Computed values

polar orthorhombic (Pca21) Hf0.5Zr0.5O2 with Mg on 6.25% of the cation sites and Nb on 12.5% of the cation sites, stress-free, one quasi-random Hf13Zr13Nb4Mg2O64 cell | LDA | mean static permittivity (at fixed strain): 24.4 | static permittivity along the long axis a (at fixed strain): 21.6 | static permittivity along b (at fixed strain): 26.7 | static permittivity along the polar axis c (at fixed strain): 24.9
tetragonal (P42/nmc) phase of Hf0.75Zr0.25O2 doped with Mg on 6.25% of cation sites, with 3.12% of the O sites vacant for charge compensation, stress-free, one quasi-random Hf23Zr7Mg2O62 cell | r²SCAN+rVV10 (remark: this method missed its lab check; the tetragonal cell is distorted, and is tetragonal only on average) | mean static permittivity (at fixed strain): 29.0 | lowest principal static permittivity (at fixed strain): 19.7 | middle principal static permittivity (at fixed strain): 30.1 | highest principal static permittivity (at fixed strain): 37.2
Ga/V co-doped tetragonal ZrO2 (P42/nmc) with 9.38% Ga and 9.38% V on the cation sites, stress-free, one quasi-random Zr26Ga3V3O64 cell | r²SCAN (remark: the same calculation in r2SCAN+rVV10 missed its lab check; the tetragonal cell is distorted, and is tetragonal only on average; functionals disagree widely) | mean static permittivity (at fixed strain): 31.3 | lowest principal static permittivity (at fixed strain): 18.8 | middle principal static permittivity (at fixed strain): 32.1 | highest principal static permittivity (at fixed strain): 42.9
Sr/Nb co-doped tetragonal ZrO2 (P42/nmc) with 3.12% Sr and 6.25% Nb on the cation sites, stress-free, one quasi-random Zr29Nb2SrO64 cell | r²SCAN (remark: the same calculation in r2SCAN+rVV10 missed its lab check) | mean static permittivity (at fixed strain): 53.4 | lowest principal static permittivity (at fixed strain): 19.8 | middle principal static permittivity (at fixed strain): 62.8 | highest principal static permittivity (at fixed strain): 77.6
perovskite-phase BaTiO3 with 2 gadolinium substituted for barium and 1 barium vacancy for every 8 formula units, lowest arrangement found, stress-free, space group P4mm, pseudocubic axes a ≤ b ≤ c, single domain at 0 K and fixed strain | r²SCAN+rVV10 with PBEsol's Born charges and ε∞ (remark: this method missed its lab check; functionals give different forms of the perovskite cell; the cell is polar, so this may be a frozen ferroelectric's response) | mean static permittivity: 45.7 | static permittivity along a: 60.0 | static permittivity along b: 60.0 | static permittivity along c: 17.0
monoclinic (P21/c) ZrO2 with Al on 3.12% of cation sites and Cl on 1.56% of anion sites, stress-free, one quasi-random Zr31AlO63Cl cell | PBEsol | mean static permittivity (at fixed strain): 20.4 | lowest principal static permittivity (at fixed strain): 17.0 | middle principal static permittivity (at fixed strain): 21.3 | highest principal static permittivity (at fixed strain): 23.0
perovskite BaTiO3 with 1 Bi for Ba and 1 Sc for Ti in 8 formula units, one quasi-random cell, stress-free, space group R3m, pseudocubic axes a ≤ b ≤ c, single domain at 0 K and fixed strain | LDA (remark: the same calculation in r2SCAN+rVV10 missed its lab check; the cell is polar, so this may be a frozen ferroelectric's response) | mean static permittivity: 64.7 | static permittivity along a: 64.7 | static permittivity along b: 64.7 | static permittivity along c: 64.7
Mg/Mo co-doped tetragonal ZrO2 (P42/nmc) with 6.25% Mg and 6.25% Mo on the cation sites, stress-free, one quasi-random Zr28Mg2Mo2O64 cell | LDA (remark: the same calculation in r2SCAN+rVV10 missed its lab check; the tetragonal cell is distorted, and is tetragonal only on average; the cell is held, and may deform if free) | mean static permittivity (at fixed strain): 39.5 | lowest principal static permittivity (at fixed strain): 23.1 | middle principal static permittivity (at fixed strain): 41.6 | highest principal static permittivity (at fixed strain): 53.6
HfO2 in the polar orthorhombic Pca2_1 structure with La replacing 12.5% and Si replacing 6.25% of the cations, charge-balanced by vacancies on 3.12% of the O sites, stress-free, one quasi-random Hf26La4Si2O62 cell | LDA | mean static permittivity (at fixed strain): 24.4 | static permittivity along the long axis a (at fixed strain): 22.2 | static permittivity along b (at fixed strain): 26.3 | static permittivity along the polar axis c (at fixed strain): 24.7
polar o-Hf0.5Zr0.5O2 co-doped on the cation sublattice with Y (3.12%) and P (3.12%), stress-free, one quasi-random Hf15Zr15YPO64 cell | LDA | mean static permittivity (at fixed strain): 23.0 | static permittivity along the long axis a (at fixed strain): 20.1 | static permittivity along b (at fixed strain): 24.5 | static permittivity along the polar axis c (at fixed strain): 24.2
monoclinic P21/c Hf0.75Zr0.25O2 doped with 6.25% Ge on the cation sites, stress-free, one quasi-random Hf23Zr7Ge2O64 cell | LDA | mean static permittivity (at fixed strain): 18.0 | lowest principal static permittivity (at fixed strain): 15.0 | middle principal static permittivity (at fixed strain): 18.5 | highest principal static permittivity (at fixed strain): 20.5
monoclinic (P21/c) Hf0.5Zr0.5O2 with Al on 6.25% of cation sites and Cl on 3.12% of anion sites, stress-free, one quasi-random Hf15Zr15Al2O62Cl2 cell | PBEsol | mean static permittivity (at fixed strain): 19.4 | lowest principal static permittivity (at fixed strain): 16.4 | middle principal static permittivity (at fixed strain): 20.1 | highest principal static permittivity (at fixed strain): 21.6
polar o-HfO2 co-doped on the cation sublattice with Y (6.25%) and P (6.25%), stress-free, one quasi-random Hf28Y2P2O64 cell | r²SCAN+rVV10 | mean static permittivity (at fixed strain): 25.8 | static permittivity along the long axis a (at fixed strain): 19.7 | static permittivity along b (at fixed strain): 26.0 | static permittivity along the polar axis c (at fixed strain): 31.7
vacancy-compensated Gd-doped ZrO2 (monoclinic, P21/c) with 12.5% Gd on cation sites and 3.12% vacancies on O sites, clamped to the polar phase's (001) plane at +2% biaxial strain, in its own lowest orientation, one quasi-random Zr28Gd4O62 cell | LDA (remark: not checked against measurements) | mean static permittivity (at fixed strain): 19.3 | static permittivity normal to the film (at fixed strain, with its long axis in the film's plane and its twofold axis in the film's plane): 21.4 | mean optical permittivity: 5.12 | lowest principal static permittivity (at fixed strain): 16.8 | middle principal static permittivity (at fixed strain): 19.6 | highest principal static permittivity (at fixed strain): 21.5
Sr-doped monoclinic Hf0.5Zr0.5O2 (P21/c) with 3.12% of cation sites doped, charge-compensating O vacancies on 1.56% of O sites and uncompensated O vacancies on a further 3.12%, stress-free, one quasi-random Zr16Hf15SrO61 cell | r²SCAN (remark: not checked against measurements) | mean static permittivity (at fixed strain): 19.3 | mean optical permittivity: 5.17 | lowest principal static permittivity (at fixed strain): 16.0 | middle principal static permittivity (at fixed strain): 20.2 | highest principal static permittivity (at fixed strain): 21.8
polar o-ZrO2 co-doped on the cation sublattice with Y (6.25%) and Mo (3.12%), stress-free, one quasi-random Zr29Y2MoO64 cell | r²SCAN+rVV10 | mean static permittivity (at fixed strain): 26.5 | static permittivity along the long axis a (at fixed strain): 22.0 | static permittivity along b (at fixed strain): 28.6 | static permittivity along the polar axis c (at fixed strain): 29.0